Q: What does DFT-r2SCAN give for Mg2 Mn1 Rh9 (space group P4/mmm)?
A: The density of states at the Fermi level is 0.99 per eV per atom.

Q: What does DFT-r2SCAN give for Bi1 H3 Pu3 (space group Pm-3n)?
A: The calculated electronic band gap Eg with SOC included is 0.00 eV.

Q: What does r2SCAN+rVV10 give for C12H18MoS6 (space group P-1)?
A: The energy spacing of the two uppermost valence bands is 0.00 eV.

Q: What does DFT-r2SCAN give for As3 Na1 Pd4 (space group Imm2)?
A: The absorption cross section per unit volume of a small sphere in water from 400 to 700 nm is 21 μm²/μm³ and the absorption cross section per unit volume of a small sphere in water from 700 to 1350 nm is 6.1 μm²/μm³.